Simulation summary

Task: estimate the rev-vdW-DF2 result for a 4-layer stack of WSe2 in AbA BcB CaC AbA stacking (sites lettered from the bottom, anions in capitals) (remark: not checked against measurements; sensitive to the choice of valence shells).
Answer: interlayer binding energy (per interface) 22.45 meV/Å²